Computed values

At the transition-state theory on r²SCAN+rVV10 with PBEsol's prefactor level, a Ru self-adatom on Ru(0001) with 25 at.% Sb in the outermost layer (remark: not checked against measurements; functionals disagree on its spin; the slab's magnetism may be an artefact; the added element's arrangement is assumed; the prefactor is assumed, and may be tenfold off) shows a site-exchange rate per path with a top-layer atom, 25 °C of 31 s⁻¹, a site-exchange rate per path with a top-layer atom, 100 °C of 4800 s⁻¹, a site-exchange rate per path with a top-layer atom, 250 °C of 1.5e+06 s⁻¹ and a site-exchange rate per path with a top-layer atom, 400 °C of 3.6e+07 s⁻¹.
At the transition-state theory on r²SCAN+rVV10 with RPBE's prefactor level, a Co self-adatom on Co(0001) with 25 at.% Ta in the outermost layer (remark: not checked against measurements; the added element's arrangement is assumed; the prefactor is assumed, and may be tenfold off) shows a site-exchange rate per path with a top-layer atom, 25 °C of 4.5e-07 s⁻¹, a site-exchange rate per path with a top-layer atom, 100 °C of 0.0028 s⁻¹, a site-exchange rate per path with a top-layer atom, 250 °C of 61 s⁻¹ and a site-exchange rate per path with a top-layer atom, 400 °C of 15000 s⁻¹.
According to transition-state theory on PBEsol with r²SCAN+rVV10's prefactor, a single Co adatom on the Cu(100) surface whose outermost layer is one-quarter Si (remark: not checked against measurements; the adatom is metastable, as it's lower once it enters or rearranges the surface; the added element's arrangement is assumed; the prefactor is assumed, and may be tenfold off) has a site-exchange rate per path with a top-layer atom, 25 °C of 4.9e+10 s⁻¹ and a site-exchange rate per path with a top-layer atom, 100 °C of 1.2e+11 s⁻¹.
According to transition-state theory on RPBE with r²SCAN+rVV10's prefactor, a single Mo adatom on Ta(110) with In in a quarter of its top layer (remark: not checked against measurements; the added element's arrangement is assumed; the prefactor is assumed, and may be tenfold off) has a site-exchange rate per path with a top-layer atom, 25 °C of 0.20 s⁻¹, a site-exchange rate per path with a top-layer atom, 100 °C of 110 s⁻¹, a site-exchange rate per path with a top-layer atom, 250 °C of 140000 s⁻¹ and a site-exchange rate per path with a top-layer atom, 400 °C of 7.6e+06 s⁻¹.
At the transition-state theory on PBEsol level, Ir_1 on W(211) (remark: the same calculation in r2SCAN+rVV10 missed its lab check on barriers; the search for paths was incomplete; a saddle lies slightly off the traced path; the prefactor is assumed, and may be tenfold off) shows a site-exchange rate per path with a top-layer atom, 25 °C of 1e-18 s⁻¹, a site-exchange rate per path with a top-layer atom, 100 °C of 1.2e-12 s⁻¹, a site-exchange rate per path with a top-layer atom, 250 °C of 9.8e-06 s⁻¹ and a site-exchange rate per path with a top-layer atom, 400 °C of 0.067 s⁻¹.
At the transition-state theory on PBEsol with r²SCAN+rVV10's prefactor level, Cu_1 on Al(111) (remark: the same calculation in r2SCAN+rVV10 missed its lab check on barriers; the prefactor is assumed, and may be tenfold off) shows a site-exchange rate per path with a top-layer atom, 25 °C of 40000 s⁻¹, a site-exchange rate per path with a top-layer atom, 100 °C of 1.5e+06 s⁻¹, a site-exchange rate per path with a top-layer atom, 250 °C of 9e+07 s⁻¹ and a site-exchange rate per path with a top-layer atom, 400 °C of 8.8e+08 s⁻¹.
According to transition-state theory on RPBE with r²SCAN+rVV10's prefactor, a Mo self-adatom on Mo(110) with 25 at.% Au in the outermost layer (remark: not checked against measurements; a lower route may have been missed; the adatom is metastable, as it's lower once it enters or rearranges the surface; the added element's arrangement is assumed; the prefactor is assumed, and may be tenfold off) has a site-exchange rate per path with a top-layer atom, 25 °C of 4e-09 s⁻¹, a site-exchange rate per path with a top-layer atom, 100 °C of 6.1e-05 s⁻¹, a site-exchange rate per path with a top-layer atom, 250 °C of 3.6 s⁻¹ and a site-exchange rate per path with a top-layer atom, 400 °C of 1600 s⁻¹.
At the transition-state theory on r²SCAN+rVV10 level, W_1 on Rh(100) (remark: this method missed its lab check on barriers; the adatom is metastable, as it's lower once it enters or rearranges the surface; the program warned about an electronic state; the prefactor is assumed, and may be tenfold off) shows a site-exchange rate per path with a top-layer atom, 25 °C of 0.30 s⁻¹, a site-exchange rate per path with a top-layer atom, 100 °C of 120 s⁻¹, a site-exchange rate per path with a top-layer atom, 250 °C of 100000 s⁻¹ and a site-exchange rate per path with a top-layer atom, 400 °C of 4.5e+06 s⁻¹.
At the transition-state theory on RPBE with r²SCAN+rVV10's prefactor level, an Ir self-adatom on Ir(111) with 25 at.% In in the outermost layer (remark: not checked against measurements; the added element's arrangement is assumed; the prefactor is assumed, and may be tenfold off) shows a site-exchange rate per path with a top-layer atom, 25 °C of 1.9e-06 s⁻¹, a site-exchange rate per path with a top-layer atom, 100 °C of 0.0073 s⁻¹, a site-exchange rate per path with a top-layer atom, 250 °C of 87 s⁻¹ and a site-exchange rate per path with a top-layer atom, 400 °C of 16000 s⁻¹.